{"formula": "IGZO", "sg": "#10", "case": "N replacing O, cation-ordered phase, lowest-total-energy configuration at each defect charge", "xc": "hybrid DFT (HSE06)", "remark": "not checked against measurements", "(0/-) charge transition level above the VBM [eV]": 2.16, "shift per unit pressure of the (0/-1) defect level measured from the valence band edge, E_T − E_V [meV/GPa]": -8, "pressure coefficient of the energy separation from the (0/-1) level up to the CBM [meV/GPa]": 31}
{"formula": "amorphous 1:1:2 indium-gallium-zinc oxide", "case": "Ga atom (bonded to 4 O; 3.52 Å from the defect) at interstitial H (charge +1; as a hydroxyl; nearest metals Zn at 2.3 Å, In at 2.6 Å, In at 2.8 Å, Ga at 2.8 Å and Zn at 3.3 Å)", "xc": "LAK on r²SCAN geometries", "remark": "such values missed their lab check; a learned potential made the glass", "⁷¹Ga quadrupole coupling C_Q (eQV_zz/h) [MHz]": 16.6}
{"formula": "gaseous SbO", "case": "name: antimony monoxide", "xc": "ωB97M-V//ωB97X-D3(BJ)", "2S+1 (ground state)": 2}
{"formula": "hafnium silicate", "sg": "#141", "case": "vacancy–N complex (V_O–N_O), charge 0, spin 1/2, about Cs symmetry, nucleus: Hf with 6 O at 2.05 to 2.26 Å and 1 N at 2.11 Å, 3.05 Å from the atom with the most spin", "xc": "PBEsol on HSE06 geometries", "remark": "this charge is never the stable one", "local spin population from Voronoi analysis [electrons]": 0.041}
{"formula": "aqueous Si-O scission with H2O2 as the etching species (no O-O cleavage, Si(OH)2F-OSi(OH)3 cluster for SiO2)", "case": "3 additional explicit water molecules, 1 M etchant, associative mechanism", "xc": "B3LYP-D4/C-PCM", "remark": "this method missed its lab check", "Gibbs energy change at 25 °C on going from the structure at the foot of the ωB97M-V barrier to the one at its top [kJ/mol]": 72.8}
{"formula": "Si(001)–SiO2 interface model 3", "case": "O atom (bonded to 2 Si at 1.63 to 1.65 Å with an angle of 129°; 1.6 Å from the defect's centre; 0.4 Å into the amorphous SiO2 from the interface) at a regular Si-Si bond with added 2 H (charge 0; 0.6 Å into the Si from the interface) in a stack", "xc": "r²SCAN ΔSCF on HSE06 geometries", "remark": "atoms' shifts narrowly missed their lab check; one small model of the interface; atoms move off their sites; a lower structure may be missing", "O 1s binding energy shift with respect to the same atom without the defect [eV]": -0.02}
{"formula": "In–P oxidation by Br2(aq) in InP modeled as the InCl2(H2O)-PH2 cluster", "case": "reactants plus 3 explicit H2O, etchant conc. 1 M, multistep oxidative route", "xc": "PBE0-D3(BJ)/SMD//B3LYP-D4", "remark": "this method missed its lab check; no saddle was found, so a constrained structure stands in for it; includes the metal's uptake of water; the metal may hold too few waters", "Gibbs energy of the first transition state relative to the separated reactants (P-Br forms and Br-Br breaks, 25 °C) [kJ/mol]": 21.9}
{"formula": "proton dissociation step [Ru(NH3)2(H2O)4]^3+ <=> [Ru(NH3)2(OH)(H2O)3]^2+ + H^+ in water", "xc": "LC-ωPBE-D3(BJ)/SMD//B3LYP-D4 with no outer waters and a literature proton hydration energy", "remark": "the same calculation in ωB97M-V/SMD missed its lab check; the method's mean absolute error on like measurements is 4.1 log units", "pKa (25 °C)": -2.3}
{"formula": "amorphous SiO2 with a surface OH density of 4.1 nm⁻²", "case": "reaction O-H* + SiH3Me → O-SiH2Me* + H2 (first ligand exchange), simulation box cross-sectional area: 1.45 nm2", "xc": "r²SCAN+rVV10", "remark": "one patch of a glass that a learned potential made", "H-H distance at the transition state (a bond that the reaction forms) [Å]": 1.03, "TS bond length of the new Si-O bond [angstrom]": 1.84, "TS bond length of the new H-O bond [angstrom]": 1.44, "O-H distance at the transition state (a bond that the reaction breaks, shorter of two) [Å]": 1.06, "O-H distance at the transition state (a bond that the reaction breaks, longer of two) [Å]": 1.18, "TS bond length of the scissile Si-H bond [angstrom]": 1.72}
{"formula": "CH3C(CH)CH adsorbed on N-terminated ε-TaN(10-11)", "xc": "rev-vdW-DF2", "nearest surface Ta distance from adsorbate C [angstrom]": 2.19, "max. C-H bond length (adsorbate) [angstrom]": 1.10, "largest C-C bond length inside the adsorbate [angstrom]": 1.51}
{"formula": "gaseous SnMe(OMe)2⁻", "case": "singlet, anion of: dimethoxo(methyl)tin", "xc": "ωB97X-D3(BJ)", "tin–carbon distance (centre to ligand) [angstrom]": 2.213, "tin–oxygen distance (centre to ligand) [angstrom]": 2.071, "θ_min(C–Sn–O) [degrees]": 90, "widest angle at tin between Sn–C and Sn–O bonds [degrees]": 96, "O-Sn-O bond angle [degrees]": 94}
{"formula": "Al vacancy on Al-terminated D513 Cu2Al3(0001)", "case": "top atoms rearranged into the most stable geometry found in the bulk-terminated surface cell", "xc": "DFT (PBEsol)", "remark": "the same calculation in r2SCAN missed its lab check on pure metals' adatoms; this form of the face wouldn't be stable in equilibrium", "E_m [eV]": 0.71, "E_f + E_m, stoichiometric, 300 °C [eV]": 1.77}